- GeRb2Zn (space group #63), neutral Ge vacancy (VGe), calculated in a cell of 32 atoms: WC maximum spin magnetic moment on a single atom 0.000 μ_B
- PdS4U2 (space group #43): PBEsol maximum spin magnetic moment on a single atom 1.742 μ_B
- Pt5RuTi2 (space group #55), neutral Pt vacancy (VPt) (site 3 of 3), calculated in a cell of 32 atoms: r²SCAN density of states within about 0.4 eV of the Fermi energy 0.523 states/eV per atom
- KTlCu2Cl4 (space group I222), (010) surface, 18.4 Å film: HSE06 ionization potential 6.79 eV
- N3Sc2Zr (space group #164), substitutional Pb on the Zr site (PbZr), 1 out of 4: r2SCAN+SOC density of states within about 0.4 eV of the Fermi energy 0.184 states/eV per atom
- AsCu3Se4 (space group #31), neutral native Se interstitial (Se_i), 32-atom cell, μ_i = μ_i(pure element): SCAN+rVV10 (remark: doubtful: it includes the strain energy of another functional's geometry) formation energy E_f 1.43 eV
- AgLa2Mg4Pt (space group #38): EV93 density of states within about 0.4 eV of the Fermi energy 0.606 states/eV per atom
- As2Cd (space group #98), substitutional Sr on the Cd site (SrCd), 1 out of 16: rev-vdW-DF2 (remark: doubtful: it includes the strain energy of another functional's geometry) ΔE_sub -1.61 eV
- In3Sc2Zn3 (space group #47): MS-PBEl density of states within about 0.4 eV of the Fermi energy 0.451 states/eV per atom
- S2Sb2Te (space group #160): vdW-DF3-opt2 effective mass of electrons 0.36 m₀
- S4Sb6Se2Te3, neutral S antisite on the Se site (SSe) (3-fold site) in a sheet, calculated in a cell of 30 atoms: PBEsol (remark: doubtful) conduction band minimum below the vacuum level 4.49 eV
- K2InGaS4 (space group Pc): r²SCAN ρ 2.986 g/cm3, average nearest-neighbor distance 2.512 Å, cell length a 6.466 Å, cell parameter along the b axis 6.479 Å, lattice parameter c 12.23 Å, lattice angle β of the conventional cell 121.9 degrees
- Sn2Zn (space group #225), neutral Sn vacancy (VSn), calculated in a cell of 24 atoms: PBEsol (remark: doubtful) density of states within about 0.4 eV of the Fermi energy 0.426 states/eV per atom
- ordered CdS0.8Se0.2(100) surface (space group #82), d_slab = 18.6 Å: SOGGA ionization potential 5.69 eV
- HgO3Pb(11-20) surface (space group #148), d_slab = 11.6 Å: r²SCAN average nearest-neighbor distance 2.131 Å, film thickness measured between the outermost atomic centers 11.16 Å, shortest interatomic distance 2.004 Å
- SrZn3 (space group #12), substitutional Al on the Zn site (AlZn) (site 3 of 3), 1 out of 27: GAM (remark: doubtful: it includes the strain energy of another functional's geometry) ΔE_sub 0.16 eV
- Cu4Pt3 (space group #146): MACE-MPA-0 (machine-learned potential) VRH shear modulus G 51.72 GPa, E_VRH 141.0 GPa, stiffness matrix element C11 263.4 GPa, stiffness matrix element C12 137.5 GPa, stiffness matrix element C13 118.5 GPa, stiffness matrix element C33 273.2 GPa
- AlCuZr (space group #74), substitutional Hf on the Zr site (HfZr), Hf doping level: 25%: MS2 density of states within about 0.4 eV of the Fermi energy 0.914 states/eV per atom
- ordered PtS0.5Se1.5 (space group #11), 2D sheet, number of layers: 2: r2SCAN+SOC ionization potential 5.42 eV
- NiNbO4 (space group I41md), neutral O vacancy (next to 1 Nb and 2 Ni), 36-atom cell: PBEsol (remark: doubtful: the moment doesn't fit the electron count, so bands are partly filled on this k-mesh) total spin moment per cell 7.396 μ_B, maximum spin magnetic moment on a single atom 1.139 μ_B
- Te (space group #221), In substitutional (InTe), 1 out of 64: PET-OMAD-S (machine-learned potential) ΔE_sub -0.36 eV
- RhCu2 (space group P-3m1), Fe substituting for Rh, 1 in 9: r²SCAN ΔE_sub -0.22 eV
- MgPb4S4Se(100) surface (space group #44), d_slab = 8.1 Å: r²SCAN surface energy σ 0.39 J/m^2
- Ba2YbReO6 (space group Fm-3m), neutral O vacancy, 40-atom cell, from the pure elements: HSE06 (remark: doubtful: it includes the strain energy of another functional's geometry) formation energy E_f 5.67 eV